Y5B2 [Cmmm] was studied in r2SCAN meta-GGA (remark: the magnetic order is undecided), where its largest atomic moment equals 0.46 μB, its magnetisation equals 0.19 T, its size of the spin polarisation at Fermi level equals 4 % and its lead of parallel spins over the best other order equals 0.0 meV per magnetic atom.
RuIr11 [Cmmm] was studied in r2SCAN meta-GGA, where its formation energy equals 0.0 eV per atom.
Within r²SCAN+rVV10, monoclinic chromium molybdenum telluride Cr2Mo2Te5 [C2/m] is found to have a density of 7.34 g/cm³, an energy above competing phases of 185 meV/atom, a cohesive energy of 3.74 eV/atom and a states at Fermi level of 0.31 per eV per atom.
Within r2SCAN meta-GGA, Sc2Hf4O11 [Amm2] is found to have a magnetic moment of 0.0 μB per atom.